KY2NbO6 (space group C2/m) by r2SCAN → 3p-projected electron count per K site in the occupied bands 5.9, DOS-weighted average of E − E_VBM over occupied K 3p states -11.83 eV, 4d-projected electron count per Y site in the occupied bands 1.1, DOS-weighted average of E − E_VBM over occupied Y 4d states -2.44 eV, 4d-projected electron count per Nb site in the occupied bands 2.6, DOS-weighted average of E − E_VBM over occupied Nb 4d states -3.47 eV
Sm3CuSnS7 (space group P6_3) by r2SCAN → 5d-projected electron count per Sm site in the occupied bands 1.8, 3d-projected electron count per Cu site in the occupied bands 9.7, DOS-weighted average of E − E_VBM over occupied Cu 3d states -1.66 eV, 5s-projected electron count per Sn site in the occupied bands 1.2, DOS-weighted average of E − E_VBM over occupied Sn 5s states -8.69 eV, 5p-projected electron count per Sn site in the occupied bands 1.9
LaMn4Se8 (space group R-3m) by r2SCAN+rVV10 → 5d-projected electron count per La site in the occupied bands 1.7, 4f-projected electron count per La site in the occupied bands 0.2, La 4f-band center vs. E_F (occupied states) -1.86 eV, 3d-projected electron count per Mn site in the occupied bands 5.3, Mn 3d-band center vs. E_F (occupied states) -3.54 eV, 4p-projected electron count per Se site in the occupied bands 4.6
NdGeSi (space group Imma) by r2SCAN → 5d-projected electron count per Nd site in the occupied bands 2.3, Nd 5d-band center vs. E_F (occupied states) -2.74 eV, 4s-projected electron count per Ge site in the occupied bands 1.4, Ge 4s-band center vs. E_F (occupied states) -8.83 eV, 4p-projected electron count per Ge site in the occupied bands 2.7, Ge 4p-band center vs. E_F (occupied states) -3.60 eV
Sc6RuBi2 (space group P-62m) by r2SCAN → 3d-projected electron count per Sc site in the occupied bands 1.8, Sc 3d-band center vs. E_F (occupied states) -1.65 eV, 4d-projected electron count per Ru site in the occupied bands 7.5, Ru 4d-band center vs. E_F (occupied states) -2.43 eV, 6s-projected electron count per Bi site in the occupied bands 1.7, Bi 6s-band center vs. E_F (occupied states) -11.58 eV
Na2Cr2O7·2H2O (space group P2_1) by r2SCAN → 3d-projected electron count per Cr site in the occupied bands 3.9, DOS-weighted average of E − E_VBM over occupied Cr 3d states -3.38 eV, 2p-projected electron count per O site in the occupied bands 4.7, DOS-weighted average of E − E_VBM over occupied O 2p states -2.03 eV, 1s-projected electron count per H site in the occupied bands 0.3, DOS-weighted average of E − E_VBM over occupied H 1s states -6.07 eV
Ba2ZnGe2 (space group C2/m) by r2SCAN → 4p-projected electron count per Ge site in the occupied bands 3.8, Ge 4p-band center vs. E_F (occupied states) -2.06 eV
C9H17NO4 (space group P2_1) by r2SCAN+rVV10 → 2p-projected electron count per C site in the occupied bands 2.8, DOS-weighted average of E − E_VBM over occupied C 2p states -4.94 eV, 1s-projected electron count per H site in the occupied bands 0.7, DOS-weighted average of E − E_VBM over occupied H 1s states -5.15 eV, 2p-projected electron count per O site in the occupied bands 4.8, DOS-weighted average of E − E_VBM over occupied O 2p states -3.68 eV
InP5 (space group Pmc2_1) by r2SCAN+rVV10 → 5s-projected electron count per In site in the occupied bands 1.7, DOS-weighted average of E − E_VBM over occupied In 5s states -3.49 eV, 5p-projected electron count per In site in the occupied bands 1.3, DOS-weighted average of E − E_VBM over occupied In 5p states -4.26 eV, 3p-projected electron count per P site in the occupied bands 3.3, DOS-weighted average of E − E_VBM over occupied P 3p states -4.57 eV
CaAg4In (space group F-43m) by r2SCAN → 4d-projected electron count per Ag site in the occupied bands 9.9, Ag 4d-band center vs. E_F (occupied states) -4.88 eV, 5s-projected electron count per In site in the occupied bands 1.5, In 5s-band center vs. E_F (occupied states) -5.29 eV, 5p-projected electron count per In site in the occupied bands 2.9, In 5p-band center vs. E_F (occupied states) -2.11 eV
Hf2CSb (space group R-3m) by r2SCAN → 5d-projected electron count per Hf site in the occupied bands 3.0, 2p-projected electron count per C site in the occupied bands 3.4, C 2p-band center vs. E_F (occupied states) -3.87 eV, 5s-projected electron count per Sb site in the occupied bands 1.6, Sb 5s-band center vs. E_F (occupied states) -10.01 eV, 5p-projected electron count per Sb site in the occupied bands 3.6
C10H16Br3HgN (space group P-1) by r2SCAN+rVV10 → 2p-projected electron count per N site in the occupied bands 2.4, DOS-weighted average of E − E_VBM over occupied N 2p states -5.94 eV, 1s-projected electron count per H site in the occupied bands 0.7, DOS-weighted average of E − E_VBM over occupied H 1s states -5.10 eV, 5d-projected electron count per Hg site in the occupied bands 10, DOS-weighted average of E − E_VBM over occupied Hg 5d states -5.38 eV